Compound  System  Theory  Remark  Result
ZnO(0001) (wurtzite, hydroxylated, 5.6 bridging OH/nm²)  surface Zn atom (bonded to 4 O, and to Cl of the adsorbate; 1.1 Å below the adsorbate-free surface's top heavy atom) beside intact adsorbed HfCl4, coverage 0.92 per nm²  r2SCAN ΔSCF on r2SCAN+rVV10 geometries  its lab check passed, but had no case like this; the slab has an unscreened polarization field; the slab's own field lowers the top's lines by roughly 0.2 eV against the substrate's; a bond of the surface opens  Zn 2p3/2 BE shift from the substrate signal 0.35 eV; Zn 2p3/2 XPS shift due to initial-state effects, measured from the substrate's own peak 0.12 eV
zinc-blende ZnS(110) with one H2S per outermost Zn, two thirds intact and one third as SH + H  surface Zn atom (bonded to 3 S, and to N of the adsorbate; 2.0 Å below the adsorbate-free surface's top heavy atom) beside reacted aniline (bonded to the surface, from which H2S came loose), coverage 0.82 per nm²  HSE06 ΔSCF on r2SCAN+rVV10 geometries  its lab check passed, but had no case like this; the surface is metastable, as it has a lower form; other products may be lower  Zn 2p3/2 BE shift from the substrate signal 0.20 eV
hydroxylated MgO(111) substrate with 13.1 × 10¹⁴ bridging OH groups/cm²  Zn atom (bonded to 2 C, and to O of the surface) of intact adsorbed ZnEt2, coverage 1.09 per nm²  HSE06 ΔSCF on r2SCAN+rVV10 geometries  not checked against measurements  core-level Zn 2p3/2 binding-energy shift relative to Zn bonded to 2 C in gaseous ZnEt2 -3.70 eV